| crystal | space group | case | theory | result | expt. |
|---|---|---|---|---|---|
| Pb$_2$HfSrO$_6$ | F$\bar{4}$3m, cubic | fixed CaHfPb$_2$O$_6$ cell | HSE06+BSE | reflectance at 589 nm 16.71 %; refractive index at 589 nm 2.383 | - |
| GeO (germanous oxide) | Pmma, orthorhombic | - | rev-vdW-DF2 | reflectance at 589 nm 19.34 %; refractive index at 589 nm 1.951; extinction coefficient at 589 nm 0.983; refractive index at 193 nm 2.098; extinction coefficient at 193 nm 1.409 | GeO (amorphous): refractive index 1.78 |
| ordered Mg$_{0.4}$Cd$_{0.4}$Zn$_{0.2}$Se | Imm2, orthorhombic | - | r2SCAN0 | reflectance at 589 nm 14.60 %; refractive index at 589 nm 2.237; extinction coefficient at 589 nm 0.000; refractive index at 193 nm 2.680; extinction coefficient at 193 nm 0.901 | - |
| Al$_2$Mo$_3$ | P4/mbm, tetragonal | pressure: 10 GPa | LAK | reflectance at 589 nm 44.05 %; refractive index at 589 nm 3.335; extinction coefficient at 589 nm 2.247; refractive index at 193 nm 1.486; extinction coefficient at 193 nm 1.987 | - |
| NiCo$_3$Fe$_4$B$_4$ | Amm2, orthorhombic | - | MS1 | reflectance at 589 nm 54.76 %; refractive index at 589 nm 3.413; extinction coefficient at 589 nm 3.271; refractive index at 193 nm 1.654; extinction coefficient at 193 nm 1.935 | - |
| ordered YHf$_{0.5}$Zr$_{0.5}$Zn$_6$ | P$\bar{6}$m2, hexagonal | - | DFT (r2SCAN) | reflectance at 589 nm 57.42 %; refractive index at 589 nm 2.226; extinction coefficient at 589 nm 3.241; refractive index at 193 nm 1.434; extinction coefficient at 193 nm 2.379 | - |
| Al$_2$GaN$_2$As | P3m1, trigonal | - | vdW-DF2 | reflectance at 589 nm 16.65 %; refractive index at 589 nm 2.318; extinction coefficient at 589 nm 0.340; refractive index at 193 nm 2.052; extinction coefficient at 193 nm 2.052 | - |
| In4Bi | P-3m1 | - | OFR2 | reflectance at 589 nm 86.38 %; refractive index at 589 nm 1.566; extinction coefficient at 589 nm 6.279; refractive index at 193 nm 0.150; extinction coefficient at 193 nm 1.885 | - |